DD-PBE0 on HSE06 geometries run on diamond cubic Si (No. 227), (Oᵢ–Al_Si) defect complex, charge 0, spin 1/2, about Cs symmetry, nucleus: Si with 4 Si at 2.36 to 2.37 Å, 3.66 Å from the atom with the most spin, mean of 2 alike (remark: this charge is never the stable one; probably depends on the cell's size; sensitive to the k-mesh) finished: Voronoi spin population of the atom = 0.022 electrons